{"formula": "stannite Ag2CdGeSe4", "case": "start: HSE06, carriers: electrons", "xc": "G0W0 from HSE06", "electron mass by G0W0, in the lightest direction [mₑ]": 0.11, "electron mass by G0W0, in the heaviest direction [mₑ]": 0.12, "assured density-of-states mass of the electrons by G0W0 [mₑ]": 0.11, "complexity factor of the electrons by G0W0": 0.9, "assured complexity factor of the electrons by G0W0": 0.9}
{"formula": "Al3SiCN3", "sg": "Pm", "case": "start: r²SCAN, carriers: electrons", "xc": "G0W0 from r2SCAN", "electron mass by G0W0, in the lightest direction [mₑ]": 0.37, "electron mass by G0W0, in the heaviest direction [mₑ]": 0.51, "assured density-of-states mass of the electrons by G0W0 [mₑ]": 0.65, "complexity factor of the electrons by G0W0": 2, "assured complexity factor of the electrons by G0W0": 2}